Simulation summary

orthorhombic Cu3Al [Pmmn, No. 59], unsupported 1.47-nm-thick nanosheet with (100) faces, made, a shorter than b, 7 atomic layers; PBEsol on rescaled r²SCAN geometries (remark: not checked against measurements); excess energy with respect to bulk at 0 K 0.158 eV/atom; excess energy per unit nominal surface area at 0 K 1.55 J/m2
initially bare Rh(111), after adsorbing 5.4 F per nm², reaction 1/2 F2(g) → F(surface), 0.75 nm² cell; r²SCAN+rVV10 (remark: this method missed its lab check; r2SCAN+rVV10's magnetism here may be an artefact); avg. reaction energy, zero to current coverage -2.81 eV; ΔE_r averaged over the coverage interval starting at 4.0 nm⁻² and ending at this coverage -2.60 eV
HfO2/SiO2 on Si0.75Ge0.25(001) strained to Si, O atom (bonded to 2 Si at 1.66 Å with an angle of 162°; 3.0 Å from the defect's centre; 2.7 Å into the amorphous SiO2 from the SiO2/HfO2 interface nearest the channel's lower face) at a Si dangling bond (backed by two Ge and one Si) with added OH (charge 0; 0.3 Å into the amorphous SiO2 from the Si0.75Ge0.25/SiO2 interface at the channel's lower face) in a stack; HSE06 (remark: one small model of the interface; the alloy is an ordered stand-in); ground-state IAO charge of O -0.89 e
(101) face of alpha-cristobalite SiO2 with 2.4 O-bound trimethylsilyl groups and 2.4 OH groups per square nanometre, Al atom (bonded to C and 2 Cl, and to O of the surface) of intact adsorbed AlMeCl2, adsorbed at a surface density of 0.61 × 10¹⁴ per cm²; r²SCAN on r²SCAN+rVV10 geometries (remark: one of several forms of this termination); Bader charge on Al in the ground state 2.36 e; final-state partial charge on Al from Bader analysis, including the charge of the core hole 2.52 e; increase in the adsorbate's Bader electron population with the core hole (an overestimate of the charge transfer) 0.16
SnF4(001), reaction Sn(HCOO)2* + 2 F* → Sn vacancy + SnF2(HCOO)2(g) at a top Sn atom (originally bonded to 6 F), 1.65 nm² cell; r²SCAN+rVV10 (remark: not checked against measurements); desorption energy of the etching product 3.91 eV
one Sb adatom at the A step of Cu(111), the step with a square microfacet; PBEsol; adsorption energy difference between the foot of the step and the terrace (step minus terrace, negative if the step is favored) -0.963 eV
IrF4 adsorbed on Ir(100); r²SCAN+rVV10//rev-vdW-DF2 (remark: the same calculation in rev-vdW-DF2 missed its lab check); binding energy to the surface (negative if bound) -3.37 eV; ΔE_f (vs. Ir(s), HF(g), H2(g)) 1.25 eV
InGaZnO4 in the amorphous state, Ga atom (bonded to 4 O; 3.70 Å from the defect) at an O vacancy holding one H (charge -1; as H on metal; the missing O was bonded to 1 Ga and 3 Zn; nearest metals Zn at 1.6 Å, Zn at 1.8 Å, Ga at 1.9 Å, Zn at 2.0 Å and In at 3.4 Å); r2SCAN (remark: such values missed their lab check; a learned potential made the glass; metals trap two of the electrons, and in HSE06 such forms are almost never as stable as charge +1); ⁷¹Ga C_Q 9.6 MHz; EFG asymmetry parameter η 0.60